Within r2SCAN+rVV10, the reaction TaCl5 → TaCl4* + Cl* (dissociative adsorption) on clean Si(100) p(2×2) with buckled dimers (lateral cell size 1.18 nm²) (remark: not checked against measurements) is found to have an adsorption energy prior to reaction (negative values indicate binding) of -1.30 eV, a reaction energy relative to the separated reactants of -2.41 eV and a reaction energy from the separated reactants to the product, at the best site found of -2.46 eV.